| crystal | symmetry | case | functional | remark | result |
|---|---|---|---|---|---|
| tetragonal InAl8 | I4/mmm | neutral In on the Al site (In_Al) (next to 10 Al and 2 In), 27-atom cell | LDA | doubtful | near-Fermi-level density of states (DOS, window half-width ≈ 0.4 eV) 0.436 states/eV per atom |
| orthorhombic Zr3GaO | Cmcm | neutral O vacancy (V_O), 30-atom cell | PBEsol | - | near-Fermi-level density of states (DOS, window half-width ≈ 0.4 eV) 0.680 states/eV per atom |
| monoclinic Sr4HfTi3O11 | Pm | - | r2SCAN | - | near-Fermi-level density of states (DOS, window half-width ≈ 0.4 eV) 0.214 states/eV per atom; spin polarization near E_F 46.95 %; largest single-site spin moment (m_max) 0.471 μ_B; mixing energy relative to Sr4Ti4O11 and Sr4Hf4O11 in the Pmm2 structure 3.884 meV atom⁻¹ |
| Ti4Ir27Rh | Cmmm | - | optB86b-vdW | - | near-Fermi-level density of states (DOS, window half-width ≈ 0.4 eV) 0.774 states/eV per atom |
| monoclinic Bi5S7 | C2/m | - | r2SCAN | - | near-Fermi-level density of states (DOS, window half-width ≈ 0.4 eV) 0.297 states/eV per atom |
| monoclinic AgSn2Sb3 | Cc | neutral Sn vacancy (V_Sn) (site 1 of 2), 36-atom cell | PBEsol | doubtful: a label or description may not fit the structure that was computed | near-Fermi-level density of states (DOS, window half-width ≈ 0.4 eV) 0.253 states/eV per atom |
| Hf3Zr3Ti2N8 | Cm | neutral Zr-on-Ti antisite (site 2 of 2), 48-atom cell | r2SCAN | - | near-Fermi-level density of states (DOS, window half-width ≈ 0.4 eV) 0.349 states/eV per atom |
| MoPO4F | C2/c | - | rMS-RPBEl | - | near-Fermi-level density of states (DOS, window half-width ≈ 0.4 eV) 0.232 states/eV per atom; spin polarization near E_F 99.99 %; largest single-site spin moment (m_max) 1.741 μ_B |